Calculated properties

When TiVMoGa [F-43m] is calculated with DFT (r2SCAN), the formation energy is -0.29 eV/atom.

We ran r2SCAN+rVV10 on C10H14ClN3O2 [Cc] and found that its formation energy is -0.30 eV/atom.

We ran DFT (r2SCAN) on Sc2AuAl [Amm2] and found that its formation energy is -0.66 eV/atom.

When Y4Ir3Ge [Pmm2] is calculated with DFT (r2SCAN), the interband ε2 (3 eV) is 12 and the interband ε2 (5 eV) is 7.2.

When LaY2Si6 [P6/mmm] is calculated with DFT (r2SCAN), the electrons per atom (filled shells, Si 3p) is 2.8 and the band centre from the Fermi level (filled shells, Si 3p) is -4.22 eV.

We ran DFT (r2SCAN) on Ir4Pt [I4/m] and found that its permittivity at 633 nm (ε1) is -24 and its permittivity at 633 nm (ε2) is 33.

When HfRuPt2 [P4/mmm] is calculated with DFT (r2SCAN), the interband ε2 (3 eV) is 31 and the interband ε2 (5 eV) is 12.

When Zr3Co2PtAl3 [P-62m] is calculated with DFT (r2SCAN), the sizes of spin moments (with spin-orbit coupling, Co) is 1.11 μB.

We ran DFT (r2SCAN) on Ba8RhAg6 [R-3] and found that its nearest neighbours (Ag–Ag) is 2.95 Å, its nearest neighbours (Ba–Rh) is 3.05 Å and its nearest neighbours (Ba–Ag) is 3.33 Å.

We ran r2SCAN+rVV10 shifted to the HSE06 gap on KLiB2Br8 [R-3] and found that its refractive index at long wavelengths is 1.84, its electronic permittivity is 3.38, its refractive index at 589 nm is 1.87, its birefringence at long wavelengths is 0.011, its birefringence at 589 nm is 0.012 and its Abbe number is 38.

We ran DFT (r2SCAN) on CoCu3Ga6 [P3m1] and found that its bulk modulus is 117 GPa.

When C20H12AgN3O3 [P-1] is calculated with r2SCAN+rVV10, the electrons per atom (filled shells, N 2p) is 3.0, the band centre from the valence band top (filled shells, N 2p) is -5.61 eV, the electrons per atom (filled shells, H 1s) is 0.7 and the band centre from the valence band top (filled shells, H 1s) is -6.11 eV.

We ran hybrid DFT (HSE06) on LaP5O14 [P1] and found that its computed least direct gap is 7.51 eV and its computed band gap with spin-orbit coupling is 7.38 eV.

When MnFeSb6 [C2/m] is calculated with r2SCAN+rVV10, the electrons per atom (filled shells, Mn 3d) is 5.6, the band centre from the Fermi level (filled shells, Mn 3d) is -3.27 eV, the electrons per atom (filled shells, Fe 3d) is 7.2, the band centre from the Fermi level (filled shells, Fe 3d) is -1.43 eV, the electrons per atom (filled shells, Sb 5s) is 1.7 and the band centre from the Fermi level (filled shells, Sb 5s) is -9.39 eV.

When Zr2Ti4C3Sb3 [C2/c] is calculated with DFT (r2SCAN), the plasma frequency is 3.86 eV, the rms Fermi velocity is 3.94 ×10⁵ m/s, the resistivity times mean free path is 13.5 ×10⁻¹⁶ Ω m², the lowest plasma frequency is 2.66 eV, the highest plasma frequency is 4.38 eV and the resistivity times mean free path along best axis is 10.5 ×10⁻¹⁶ Ω m².

We ran r2SCAN+U on Ca2MnO3 [Immm] and found that its formation energy is -2.83 eV/atom.

We ran DFT (r2SCAN) on MgGa3Al [Cmce] and found that its volume is 18.3 Å³/atom.

When TiTa5W6 [Immm] is calculated with DFT (r2SCAN), the bulk modulus is 247 GPa.

We ran DFT (r2SCAN) on Pd2Pt3Ag [P-3m1] and found that its shear modulus is 61.4 GPa, its Young's modulus is 168 GPa, its Poisson ratio is 0.37, its density is 16.3 g/cm³, its hydrostatic bulk modulus is 208 GPa and its universal anisotropy index is 1.0.

When Hg6SnP4Cl6 [P213] is calculated with DFT (r2SCAN), the elastic constant (C11) is 82.0 GPa, the elastic constant (C12) is 28.1 GPa and the elastic constant (C44) is 14.4 GPa.

We ran DFT (r2SCAN) on Zr2Cu4GaAl [P-3m1] and found that its interband ε2 (0.5 eV) is 15, its interband ε2 (0.75 eV) is 19, its interband ε2 (1 eV) is 18, its interband ε2 (1.25 eV) is 19, its interband ε2 (1.5 eV) is 19 and its interband ε2 (2 eV) is 24.

We ran r2SCAN+rVV10 on Tl3Mn2VTe6 [C2/m] and found that its states at Fermi level with spin-orbit coupling is 0.42 per eV per atom.

We ran DFT (r2SCAN) on Ca3BN3 [P63/m] and found that its quadrupole coupling size (B) is 2.30 MHz, its highest NQR line (B) is 1.15 MHz, its field gradient Vzz (N) is -3.55 ×10²¹ V/m², its field gradient's asymmetry (N) is 0.45, its quadrupole coupling size (N) is 1.76 MHz and its highest NQR line (N) is 1.51 MHz.

We ran r2SCAN+rVV10 on C12H10Cl2N4Zn [C2/c] and found that its electron mass (along a) is 3.3 m_e and its electron mass (along b) is 4.2 m_e.

When HoNiSn [Pnma] is calculated with DFT (r2SCAN), the permittivity at 633 nm (ε1) is 1.8 and the permittivity at 633 nm (ε2) is 16.

We ran r2SCAN+rVV10 on PbUTaS6 [P-31c] and found that its electron mass (in the ab plane) is 6.3 m_e and its electron mass (along c) is 10 m_e.

We ran r2SCAN with spin–orbit coupling on Na5AgGe2S7 [C2/c] and found that its valence spin splitting is 0.00 meV, its valence spin splitting coefficient α is 0.00 eV Å, its conduction spin splitting is 0.00 meV and its conduction spin splitting coefficient α is 0.00 eV Å.

When C-type Nd2O3 is calculated with DFT (r2SCAN), the mean Bader charge (Nd) is 2.16 e and the mean Bader charge (O) is -1.44 e.

We ran r2SCAN+U on V2O3F3 [P1] and found that its mean Bader basin volume (V) is 6.7 Å³, its mean Bader basin volume (O) is 14.7 Å³ and its mean Bader basin volume (F) is 13.7 Å³.

We ran r2SCAN+U on NiZrF6 [R-3] and found that its mean spins with what they induce (Ni) is 2 μB.

We ran DFT (r2SCAN) on La5YMg6 [Cmmm] and found that its magnetisation is 0.004 T and its spin polarisation at Fermi level is 1 %.

We ran r2SCAN+rVV10 on C10H14Cl2N8O3 [P-1] and found that its mean electron effective mass is 4.90 m_e.